polar orthorhombic HfO2 (space group 29) with a cation-site Ce fraction of 12.5% (coherently strained (111) film, 0% biaxial, disorder represented by one Hf28Ce4O64 quasirandom cell, single ferroelectric domain, 1-axis long, 3-axis parallel to the fluorite-referenced polarization) was studied in r2SCAN+rVV10 (remark: not checked against measurements), where its elastic stiffness coefficient c44 (Voigt notation) equals 91 GPa, its elastic stiffness coefficient c55 (Voigt notation) equals 86 GPa and its elastic stiffness coefficient c66 (Voigt notation) equals 123 GPa.

Within r²SCAN, fcc Cu(111) with 7.9 nm⁻² of F, randomly deposited and then annealed (average of 2 samples, 89 Å² surface supercell) (remark: not checked against measurements) is found to have a k∥-conserving fraction of electron reflection of 0.56 and an interband share of electron reflection of 0.00.

A Ga atom (bonded to 4 O; 3.18 Å from the defect) at interstitial H (charge +1; as a hydroxyl; nearest metals Zn at 2.4 Å, In at 2.6 Å, In at 2.9 Å, In at 3.1 Å and Ga at 3.2 Å) in amorphous InGaZnO4 of low density (5.24 g/cm³) was studied in LAK on r2SCAN geometries (remark: such values missed their lab check; a learned potential made the glass; the sign means little, as η is near 1), where its ⁷¹Ga quadrupolar coupling constant C_Q equals 13.8 MHz.

Within HSE06 on r2SCAN geometries, Si-substituted InGaZnO4 (R3m, 25% of the Zn sublattice, 3.1×10²¹ cm⁻³) (crystal with separate Ga and Zn layers, neutral dopants in a periodic supercell, undoped r2SCAN lattice parameters, without SOC) (remark: not checked against measurements) is found to have a height of the Fermi level above the conduction band bottom for rigid-band doping of the pure crystal to the same free-electron density of 2.748 eV and a rigid-band density of states at the Fermi level of the undoped host at the same electron concentration of 5.3e+21 per eV per cm³.

the reactant complex of the gas-phase reaction Mo(MeCp)(CO)(NO) + HOSiH2OSiH2OH → MoH(OSiH2OSiH2OH)(MeCp)(CO)(NO) (singlet; second reactant: a molecular model of a pair of neighbouring silanols; surface modeled: silica) was studied in PW6B95-D3(BJ)//ωB97X-D3(BJ) (remark: not checked against measurements), where its enthalpy at 298 K with respect to the infinitely separated reactants equals -166.9 kJ/mol.

Within ωB97M-V/SMD//B3LYP-D4, the transition state in the aqueous cleavage of the Ga-O bond of Ga(OH)F(H2O)-OGa(OH)2(H2O) (a cluster model of Ga2O3) by OH⁻ (3 further explicit waters, etchant at 1 mol/L, hydrolysis; at this point: Ga-O breaks) is found to have a Wiberg bond order between the central Ga and the leaving O of 0.12, an IAO charge on the central Ga atom of 1.36 e and an IAO charge on the leaving O of -0.89 e.

Within r2SCAN+rVV10, the P21/c monoclinic phase of Hf0.5Zr0.5O2 with Ca dopants at 6.25% of cation sites and charge-neutralizing O vacancies at 3.12% of sites (polar-phase (111) in-plane lattice, ε_∥ = +2%, this phase in its lowest-energy epitaxial orientation, single quasirandom Hf15Zr15Ca2O62 supercell) is found to have an effective coordination number around Ca of 5.8, a d_mean(Ca), bond length of 2.290 Å, an effective coordination number around Hf of 6.6, a d_mean(Hf), bond length of 2.120 Å, an effective coordination number around Zr of 6.5 and a d_mean(Zr), bond length of 2.132 Å.

the N_O defect in a-In-Ga-Zn-O with a cation ratio of In:Ga:Zn = 1:3:2 (charge -1, as a nitride ion, with N bonded to Ga at 1.86 Å, Zn at 1.90 Å, Zn at 2.11 Å, In at 2.14 Å) was studied in r²SCAN (remark: a learned potential made the glass), where its highest harmonic frequency from a partial Hessian of the defect atoms only equals 688 cm⁻¹ and its Bader partial charge on that nitrogen equals -1.53 e.

Within transition-state theory with Eckart tunneling on ωB97M-V//ωB97X-D3(BJ), the gas-phase abstraction Ru(cymene)(tmm) + H → Ru(cyclo[C(CH(CH2)(CH3))CHCHC(CH3)CHCH])(tmm) + H2 (cymene: p-cymene, tmm: trimethylenemethane) (remark: not checked against measurements) is found to have a base-10 logarithm of the high-pressure-limit probability of reaction per collision at 100 °C of -7.6, a base-10 logarithm of the high-pressure-limit probability of reaction per collision at 200 °C of -6.6, a base-10 logarithm of the high-pressure-limit probability of reaction per collision at 300 °C of -5.9 and a base-10 logarithm of the high-pressure-limit probability of reaction per collision at 400 °C of -5.3.

CHC adlayer on the Al/Ir-terminated IrAl(110) surface (lateral cell area: 1.02 nm²) was studied in rev-vdW-DF2, where its work function at an adsorbate density of 9.8 nm⁻² equals 3.21 eV and its q_Bader per adsorbate (average, 9.8 nm⁻²) equals -0.73 e.

Within r2SCAN on r2SCAN+rVV10 geometries, the reaction Si-F + HBr → Si-Br + HF of one molecule with one Si-F bond in fluorinated silica glass (SiOF) at 7 at.% F (simulated as Si36F8O68) (arithmetic mean across 3 typical bonds) (remark: the same calculation in r2SCAN+rVV10 missed its lab check on reaction energies; the glass is a bond-switching model) is found to have a reaction energy (relative to the gas-phase molecule and pristine glass, by-product in the gas phase, negative if exothermic) of 0.96 eV.

the reaction Ru(acac)3* + O* → Ru(acac)2* + CH3C(O)2CHC(CH3)O* on Ru(10-11) (acac: acetylacetonate) was studied in harmonic transition-state theory on optB88-vdW//rev-vdW-DF2 (remark: the same calculation in rev-vdW-DF2 missed its lab check on barriers; close to its periodic image, so may depend on the cell's size; the barrier may be far too high, as the path may not begin at the reactant's lowest pose; only an estimate, as no saddle converged), where its 200 °C forward rate constant per site at unit coverages, log10(k/s⁻¹) equals -10.7, its 300 °C forward rate constant per site at unit coverages, log10(k/s⁻¹) equals -6.2, its 400 °C forward rate constant per site at unit coverages, log10(k/s⁻¹) equals -3.1 and its base-10 logarithm of the per-site reverse rate constant in s⁻¹ at 300 °C and unit coverages equals -2.8.

Within HSE, magnesium-doped ZrO2 in the polar Pca2_1 phase, Mg on 3.12% of cation sites with compensating V_O on 1.56% of O sites (zero stress, one Zr31MgO63 special quasirandom structure (SQS)) is found to have an average clamped static dielectric constant of 24.7, a low-frequency dielectric constant along [100], the long axis, at constant strain of 20.7, a b-axis static k value at fixed strain of 26.1 and an ε_c at fixed strain (static, polar axis) of 27.2.

[Sn(H2O)5]²⁺(aq) (roughly square pyramidal, singlet) was studied in B3LYP-D4/C-PCM with 12 explicit outer waters, where its d_avg(Sn–OH₂) equals 2.475 Å, its number of solute–outer water hydrogen bonds with the solute as donor equals 8 and its H-bond count with outer waters (solute as acceptor) equals 2.

The reaction Si2H5* → SiH(SiH3)* + H* (decomposition of an adsorbed fragment; the group's H moves to a surface Si atom that is two bonds from its site, and its Si atom bonds to a surface Si atom that is two bonds from its site) at the two atoms of one dimer (Si-Si2H5 and Si-H) on clean Si(001)-(2×1) apart from the reaction site (lateral cell area of 2.36 nm²) was studied in r2SCAN+rVV10 (remark: a bare dimer is flat rather than buckled in some state; other bonds change too), where its change in activation barrier due to zero-point energy equals -0.09 eV and its ZPE(final state) − ZPE(initial state) equals 0.02 eV.

Within a mean-field microkinetic model on rev-vdW-DF2 (worse than guessing on published processes), thermal ALD of Ni2Si on Ni-terminated δ-Ni2Si(100) (axes b < a < c) from Ni(iPr-amd)2, then SiH3CH3 (doses: 10 Pa for 2 s then 100 Pa for 10 s, with 5 s purges, iPr-amd: N,N'-diisopropylacetamidinate) (remark: this model missed its lab check; growth from the precursor alone may be false; the model has no sink for the precursor's carbon, so any that stays limits growth; saturation is unsure, as dense layers rebuild the surface; no growth of Ni2Si, with solid C favoured; that may be false, as this functional puts deposition too far uphill; a gap in growth may be false, as a full layer can jam in the model) is found to have a net number of Ni atoms deposited per unit area per cycle at 100 °C of 0.00 atoms/nm² and a net number of Si atoms deposited per unit area per cycle at 100 °C of 0.00 atoms/nm².